When gaseous SiHMe(OEt)2 (name: diethoxy(methyl)silane (DEMS)) is calculated with binary-encounter-Bethe (BEB) theory on G0W0 levels//ωB97X-D3(BJ) (remark: not checked against measurements), the total electron-impact ionization cross section at 100 eV is 21.1 Å², the total electron-impact ionization cross section at 200 eV is 16.9 Å², the total electron-impact ionization cross section at 500 eV is 9.98 Å² and the total electron-impact ionization cross section at 1000 eV is 6.06 Å².
We ran binary-encounter-Bethe (BEB) theory on G0W0 levels//ωB97X-D3(BJ) on gaseous SiCl2 (name: silicon dichloride) (remark: not checked against measurements) and found that its total electron-impact ionization cross section at 100 eV is 9.58 Å², its total electron-impact ionization cross section at 200 eV is 7.20 Å², its total electron-impact ionization cross section at 500 eV is 4.04 Å² and its total electron-impact ionization cross section at 1000 eV is 2.40 Å².